Simulation summary

r²SCAN+rVV10 predicts that wurtzite GaN in which Be replaces 2.08% of the cations and O replaces 2.08% of the anions (no applied stress, one SQS realization with cell contents Ga47BeN47O) has a (Z*_11 + Z*_22)/2 of O, mean, with axis 3 along c of -2.46 e and a mean Z*_33 of O (3 ∥ c) of -2.75 e.
r²SCAN+rVV10 gives wz-Zn0.67Mg0.33O with Ce and compensating vacancies on 4.17% and 4.17% of the cation lattice sites, respectively (no applied stress, one SQS realization with cell contents Zn28Mg16Ce2O48) a (Z*_11 + Z*_22)/2 of O, mean, with axis 3 along c of -2.00 e and a mean Z*_33 of O (3 ∥ c) of -2.08 e.
r²SCAN+rVV10 predicts that wurtzite GaN in which Zn replaces 2.08% of the cations and O replaces 2.08% of the anions (no applied stress, one SQS realization with cell contents Ga47ZnN47O) has a (Z*_11 + Z*_22)/2 of O, mean, with axis 3 along c of -2.55 e and a mean Z*_33 of O (3 ∥ c) of -2.78 e.
r²SCAN+rVV10 predicts that wurtzite Zn0.67Mg0.33O with Sr on 8.33% of the cation sites (stress-free, one quasi-random Zn28Mg16Sr4O48 cell) has a (Z*_11 + Z*_22)/2 of O, mean, with axis 3 along c of -2.00 e and a mean Z*_33 of O (3 ∥ c) of -2.05 e.